Computed values

- InGaZnO4 quenched into the amorphous state at 270 K ps⁻¹, O atom (bonded to 2 In and 2 Zn at 1.98 to 2.25 Å), defect-free, melt-quenched sample 6: LAK on r²SCAN geometries (remark: such values missed their lab check; a learned potential made the glass) ¹⁷O quadrupolar coupling constant C_Q -2.32 MHz
- hydroxylated α-cristobalite SiO2(101) with 4.9 OH/nm² as single silanols, ordered monolayer of the silanetriol C7H10O3Si (O-H* + R-Si(OH)3 → O-Si(OH)2R* + H2O, R = benzyl), packing density 4.9 molecules/nm², 2 per supercell: rev-vdW-DF2 (remark: not checked against measurements; the silanes aren't cross-linked) average reaction energy per adsorbate (uncoated surface and gas as reference, negative = favourable) -0.89 eV, reaction energy per unit area relative to the uncoated surface and gas-phase molecules (negative = favorable) -4.4 eV/nm²